compound, functional, remark, binding energy of the complex (energy cost of separating the pair) for neutral defects [eV]
in-plane S divacancy in free-standing monolayer GaS, rev-vdW-DF2, not checked against measurements, 0.05